Crystal	Symmetry	System	Functional	Remark	Result
AuCrTe2	R-3m	-	r2SCAN+rVV10	-	density of states within about 0.2 eV of the Fermi level 0.096 states/eV per atom; spin polarisation near the Fermi level 85.21 %; largest spin moment on one atom 3.250 μB
YScMn2CSi2(010) surface	Cm, no. 8	film thickness 5.5 Å	r2SCAN+rVV10	-	density of states within about 0.2 eV of the Fermi level 0.504 states/eV per atom; spin polarisation near the Fermi level 10.00 %; largest spin moment on one atom 2.856 μB
Zr2Ti3Ge4(010) surface	P2_1/c, no. 14	film thickness 6.9 Å	r²SCAN	-	density of states within about 0.2 eV of the Fermi level 0.833 states/eV per atom
MgAu2AgAl2	P-3m1, no. 164	-	WC	-	density of states within about 0.2 eV of the Fermi level 0.256 states/eV per atom
CrPd2Au6	C2/m	-	GGA-PBEsol	not the ground state	density of states within about 0.2 eV of the Fermi level 0.495 states/eV per atom; spin polarisation near the Fermi level 30.49 %; largest spin moment on one atom 3.438 μB
FeCo4Pt5(110) surface	Pmmm, no. 47	film thickness 4.3 Å	r²SCAN	-	density of states within about 0.2 eV of the Fermi level 0.665 states/eV per atom; largest spin moment on one atom 3.487 μB
Sr3Au2Ge2	-	(001) thin film, slab thickness of about 14 Å, indexed in the ordered cell, Sr atoms nearest the surface replaced with Ba	rev-vdW-DF2	-	density of states within about 0.2 eV of the Fermi level 0.895 states/eV per atom
Li2PtAl(110) surface	F-43m, no. 216	film thickness 6.4 Å	r2SCAN+SOC	-	density of states within about 0.2 eV of the Fermi level 0.375 states/eV per atom
InSnSb(11-20) surface	P6_3mc, no. 186	film thickness 4.2 Å	DFT-LDA	doubtful	density of states within about 0.2 eV of the Fermi level 0.444 states/eV per atom
Fe5Pt3Pd2(101) surface	P4/mmm, no. 123	film thickness 10.6 Å	r²SCAN	-	density of states within about 0.2 eV of the Fermi level 0.612 states/eV per atom; spin polarisation near the Fermi level -51.57 %; largest spin moment on one atom 3.421 μB
LaRhPdP2	-	(100) thin film, slab thickness of about 8 Å, indexed in the ordered cell, La atoms nearest the surface replaced with Y	PBEsol+SOC	-	density of states within about 0.2 eV of the Fermi level 0.612 states/eV per atom
PdNiCu(110) surface	I4mm, no. 107	film thickness 7.5 Å	r²SCAN	-	density of states within about 0.2 eV of the Fermi level 0.836 states/eV per atom; spin polarisation near the Fermi level -64.29 %; largest spin moment on one atom 1.037 μB
Ti5AlSb2(101) surface	I4/mcm, no. 140	film thickness 6.9 Å	vdW-DF-cx	-	density of states within about 0.2 eV of the Fermi level 1.316 states/eV per atom
TiV3(101) surface	P4/nmm, no. 129	film thickness 8.7 Å	GGA-PBEsol	-	density of states within about 0.2 eV of the Fermi level 1.414 states/eV per atom
Ti3W2Zn(110) surface	P4/mmm, no. 123	film thickness 4.5 Å	WC	-	density of states within about 0.2 eV of the Fermi level 1.465 states/eV per atom
CoPtCuAl5(110) surface	P4mm, no. 99	film thickness 8.0 Å	r²SCAN	-	density of states within about 0.2 eV of the Fermi level 0.342 states/eV per atom; spin polarisation near the Fermi level 4.23 %; largest spin moment on one atom 1.160 μB